When an unsupported (01-11) film of hexagonal (P-3m1) La<sub>2</sub>O<sub>3</sub>, 6 cation layers thick (orientation referred to a 3.9 Å × 3.9 Å × 6.1 Å cell, in-plane strain ε<sub>xx</sub> = ε<sub>yy</sub> = +2%, uncovered faces) is calculated with r2SCAN+rVV10 (remark: not checked against measurements), the mean bond length in cation plane 1 from each surface, averaged over both sides is 2.408 Å, the mean bond length in cation plane 2 from each surface, averaged over both sides is 2.446 Å and the mean bond length in cation plane 3 from each surface, averaged over both sides is 2.449 Å.
We ran r2SCAN+rVV10 on a free-standing fluorite-type CeO<sub>2</sub> (Fm-3m) nanosheet with (111) faces and 5 cation layers (O adatoms bound as peroxide, 2 per 51 Å² on each surface) (remark: not checked against measurements) and found that its mean bond length in cation plane 1 from each surface, averaged over both sides is 2.361 Å, its mean bond length in cation plane 2 from each surface, averaged over both sides is 2.348 Å and its mean bond length in cation plane 3 from each surface, averaged over both sides is 2.350 Å.